Computed values

gas-phase dissociative electron attachment e⁻ + SiCl3(hfac) → SiCl3 + hfac⁻, hfac: hexafluoroacetylacetonato by PBE0-D3(BJ)//ωB97X-D3(BJ) (remark: not checked against measurements) → 0 K thermochemical threshold energy 0.00 eV
gas-phase dissociative electron attachment e⁻ + PdH(hfac) → PdH⁻ + hfac, hfac: hexafluoroacetylacetonato by r²SCAN-D4//ωB97X-D3(BJ) (remark: not checked against measurements) → 0 K thermochemical threshold energy 1.76 eV
gas-phase dissociative ionization e⁻ + BMe(NMe2)2 → BMe(NMe2) + NMe2⁺ (rearranged) + 2 e⁻ by r²SCAN-D4//ωB97X-D3(BJ) (remark: not checked against measurements) → 0 K thermochemical threshold energy 10.23 eV
gas-phase dissociative ionization e⁻ + AsH(NEtMe)2 → AsH(NEtMe)⁺ + NEtMe + 2 e⁻ by ωB97M-V//ωB97X-D3(BJ) (remark: not checked against measurements) → 0 K thermochemical threshold energy 8.92 eV
the gas-phase dissociative ionization e⁻ + ZnCl(NMe2) → ZnCl + NMe2⁺ (rearranged) + 2 e⁻ by B2GP-PLYP-D3(BJ)//ωB97X-D3(BJ) (remark: not checked against measurements) → 0 K thermochemical threshold energy 8.58 eV
the gas-phase dissociative ionization e⁻ + LaEt3 → LaEt2⁺ + C2H5 + 2 e⁻ by PBE0-D3(BJ)//ωB97X-D3(BJ) (remark: not checked against measurements) → 0 K thermochemical threshold energy 7.23 eV
gas-phase dissociative electron attachment e⁻ + MnCp(C2Me2)(CO) → Mn(C2Me2)(CO) + Cp⁻, C2Me2: 2-butyne by B2GP-PLYP-D3(BJ)//ωB97X-D3(BJ) (remark: not checked against measurements; a ground state's spin is unsure; spin-contaminated) → 0 K thermochemical threshold energy 1.98 eV
reaction Mn(NH2)(CO)3(g) + e⁻ → Mn(NH2)(CO)2⁻(g) + CO(g) by B2GP-PLYP-D3(BJ)//ωB97X-D3(BJ) (remark: not checked against measurements; the double hybrid and the other functionals disagree; a ground state's spin is unsure) → 0 K thermochemical threshold energy 1.17 eV
the gas-phase dissociative electron attachment e⁻ + ZrCl3(NiPr2) → ZrCl3 + NiPr2⁻ by B2GP-PLYP-D3(BJ)//ωB97X-D3(BJ) (remark: not checked against measurements) → 0 K thermochemical threshold energy 3.43 eV
gas-phase ion-pair formation e⁻ + Co(NMe2) → Co⁻ + NMe2⁺ (rearranged) + e⁻ by r²SCAN-D4//ωB97X-D3(BJ) (remark: not checked against measurements; a ground state's spin is unsure) → 0 K thermochemical threshold energy 7.36 eV
gas-phase dissociative ionization e⁻ + PtCpMe3 → PtMe3 + Cp⁺ + 2 e⁻ by r²SCAN-D4//ωB97X-D3(BJ) (remark: not checked against measurements) → 0 K thermochemical threshold energy 11.20 eV
gas-phase dissociative ionization e⁻ + ZnH(OSiMe3) → ZnH⁺ + OSiMe3 + 2 e⁻ by CCSD(T)//ωB97X-D3(BJ) (remark: not checked against measurements) → 0 K thermochemical threshold energy 12.69 eV
gas-phase ion-pair formation e⁻ + Si(OMe)3(Me-amd) → Si(OMe)3⁺ + Me-amd⁻ + e⁻, Me-amd: N,N'-dimethylacetamidinato by ωB97M-V//ωB97X-D3(BJ) (remark: not checked against measurements) → 0 K thermochemical threshold energy 8.78 eV
gas-phase dissociative electron attachment e⁻ + InMe2Ph → InMe2⁻ + Ph by CCSD(T)//ωB97X-D3(BJ) (remark: not checked against measurements) → 0 K thermochemical threshold energy 1.95 eV
the gas-phase dissociative electron attachment e⁻ + Cr(CO)4(NH3) → Cr(CO)3(NH3)⁻ + CO by B2GP-PLYP-D3(BJ)//ωB97X-D3(BJ) (remark: not checked against measurements; the double hybrid and the other functionals disagree; spin-contaminated) → 0 K thermochemical threshold energy 2.30 eV
gas-phase dissociative ionization e⁻ + YCl2(OtBu) → YCl(OtBu) + Cl⁺ + 2 e⁻ by ωB97M-V//ωB97X-D3(BJ) (remark: not checked against measurements) → 0 K thermochemical threshold energy 18.35 eV
the gas-phase dissociative ionization e⁻ + MoCl5(SMe) → MoCl5 + SMe⁺ (rearranged) + 2 e⁻ by r²SCAN-D4//ωB97X-D3(BJ) (remark: not checked against measurements) → 0 K thermochemical threshold energy 8.82 eV
gas-phase dissociative ionization e⁻ + MnCp(CO)2(OH2) → MnCp(CO)2⁺ + H2O + 2 e⁻ by PBE0-D3(BJ)//ωB97X-D3(BJ) (remark: not checked against measurements; a ground state's spin is unsure) → 0 K thermochemical threshold energy 7.14 eV
gas-phase dissociative electron attachment e⁻ + AsMe2(tBu) → AsMe2 + tBu⁻ by B2GP-PLYP-D3(BJ)//ωB97X-D3(BJ) (remark: not checked against measurements) → 0 K thermochemical threshold energy 2.57 eV
gas-phase dissociative electron attachment e⁻ + FeCp2 → FeCp + Cp⁻ by CCSD(T)//ωB97X-D3(BJ) (remark: not checked against measurements; some of this molecule's thresholds have a large triples correction; a ground state's spin is unsure) → 0 K thermochemical threshold energy 3.15 eV
gas-phase dissociative ionization e⁻ + As(iPr)3 → As(iPr)2 + iPr⁺ + 2 e⁻ by B2GP-PLYP-D3(BJ)//ωB97X-D3(BJ) (remark: not checked against measurements) → 0 K thermochemical threshold energy 9.74 eV
gas-phase dissociative ionization e⁻ + PdF(acac) → Pd(acac)⁺ + F + 2 e⁻, acac: acetylacetonato by r²SCAN-D4//ωB97X-D3(BJ) (remark: not checked against measurements) → 0 K thermochemical threshold energy 11.06 eV
gas-phase dissociative ionization e⁻ + S(OtBu)2 → S(OtBu) + OtBu⁺ (rearranged) + 2 e⁻ by r²SCAN-D4//ωB97X-D3(BJ) (remark: not checked against measurements) → 0 K thermochemical threshold energy 8.51 eV
gas-phase ion-pair formation e⁻ + Zr(OMe)4(SMe2) → Zr(OMe)4⁻ + Me2S⁺ + e⁻ by B2GP-PLYP-D3(BJ)//ωB97X-D3(BJ) (remark: not checked against measurements) → 0 K thermochemical threshold energy 9.59 eV